Computed values

r2SCAN predicts that Mo-site Bi (site 3 of 3) in trigonal MoHfN₂ [P312] (1 in every 9 substituted) has a cell parameter a of 5.195 Å, a unit-cell edge length c of 5.803 Å, an average distance from the dopant site to its 6 nearest neighbors of 2.462 Å and a change in average atomic volume of 3.640 %.

HSE12 predicts that a (101̄0)-oriented trigonal Zn₂Ni₃Mn surface [P3̄m1] (thickness t = 10.4 Å) has a density of states within about 0.2 eV of the Fermi energy of 0.208 states/eV per atom, a spin polarization near EF of 13.12 % and a maximum spin magnetic moment on a single atom of 4.286 μ_B.

PBEsol+SOC gives Pd-site Re in L12 SnPd₃ (1 in every 24 substituted) (remark: doubtful: the moment doesn't fit the electron count, so bands are partly filled on this k-mesh) a cell spin magnetic moment of 2.361 μ_B, a maximum spin magnetic moment on a single atom of 1.183 μ_B and a maximum absolute m_orb over all atomic sites of 0.197 μ_B.

rigid-ion Morse (force field) predicts that the (10-10) surface of 2H-CuAlO2 [P63/mmc] (7.4 Å film) has a specific surface energy of 1.21 J/m^2.